OFR2 run on TiMo2 (space group I4/mmm) (remark: doubtful: it includes the strain energy of another functional's geometry) finished: E_f = -0.2 eV per atom
PET-OMat-S (machine-learned potential) run on ordered NiSi₀.₈₇₅Ge₀.₁₂₅ (space group R3, #146) finished: E_f = -0.4 eV per atom
DFT (r2SCAN) run on PbSO (space group P213) finished: E_f = -0.4 eV per atom
hybrid DFT (HSE06) run on radium silver tin sulfide RaAg₂SnS₄ (space group I222, #23) finished: E_f = -0.9 eV per atom
hybrid DFT (HSE06) run on rubidium lithium aluminum fluoride Rb₂LiAlF₆ (space group P-3m1, #164) finished: E_f = -3.3 eV per atom
DFT (LDA) run on iron silicide Fe₅Si₃ (space group Im-3m, #229) finished: E_f = -0.6 eV per atom; vs lab value: Fe5Si3 (P63/mcm): formation enthalpy = -245 kJ/mol, or -0.317 eV/atom (298 K)
PET-OMAD-S (machine-learned potential) run on Ag-Cu-Au-Sn compound AgCuAu₂Sn₂ (space group Cmme, #67) finished: E_f = -0.1 eV per atom
rev-vdW-DF2 run on cadmium manganese bromide CdMn₂Br₆ (space group C2/m, #12) finished: E_f = -1.0 eV per atom
mBEEF run on scandium zirconium nickel silicide Sc₂ZrNi₄Si₄ (space group Immm, #71) (remark: doubtful: it includes the strain energy of another functional's geometry) finished: E_f = -0.8 eV per atom
TM run on Ga-Sn-Bi compound Ga₂Sn₂Bi (space group I4/mmm, #139) (remark: doubtful: it includes the strain energy of another functional's geometry) finished: E_f = 0.0 eV per atom
BEEF-vdW run on CsKAcBiTe4 (space group P2/m) finished: E_f = -1.1 eV per atom
PET-OMat-S (machine-learned potential) run on ordered Hf₀.₂Zr₀.₇Ti₀.₁Zn (space group I4mm, #107) finished: E_f = -0.3 eV per atom
DFT (r2SCAN) run on strontium copper sulfide Sr₂Cu₃S₅ (space group Immm, #71) finished: E_f = -1.0 eV per atom
DFT (r2SCAN) run on ordered Ga₀.₅In₀.₅As (space group Pmc2₁, #26) finished: E_f = -0.4 eV per atom
hybrid DFT (HSE06) run on titanium niobium germanide TiNb₂Ge (space group Cmcm, #63) finished: E_f = -0.3 eV per atom
DFT-PBEsol run on KNaMoO₂F₄ (space group P4/nmm, #129) finished: E_f = -2.4 eV per atom